Computed values

a dielectric-dependent hybrid+SOC predicts that PbZr0.5Ti0.5O3/LaGa0.5In0.5O3 on PrScO3(001) has a VBO (PbZr0.5Ti0.5O3 relative to LaGa0.5In0.5O3) of 1.077 eV, a computed band gap Eg of PbZr0.5Ti0.5O3 of 3.159 eV and a computed band gap Eg of LaGa0.5In0.5O3 of 5.270 eV.
r2SCAN+rVV10 predicts that Im-3m W(110) on 4H SiC(10-10) has a minimum distance across the interface d_min of 2.07 angstrom and an interface dipole of 0.18 eV.
HSE06+SOC gives In0.1875Ga0.8125As/Al0.5625Ga0.4375As on Al0.125Ga0.875As(001) a CBO (Al0.5625Ga0.4375As relative to In0.1875Ga0.8125As) of 0.522 eV, a VBO (In0.1875Ga0.8125As relative to Al0.5625Ga0.4375As) of 0.404 eV, a computed band gap Eg of In0.1875Ga0.8125As of 1.033 eV and a computed band gap Eg of Al0.5625Ga0.4375As of 1.959 eV.
r2SCAN+rVV10 predicts that orthorhombic ScSi(111) covered by trigonal Ti6O(10-11) has a W_sep of 3.10 J/m2, a minimum distance across the interface d_min of 2.41 angstrom and a contact potential difference V_CPD of -0.51 eV.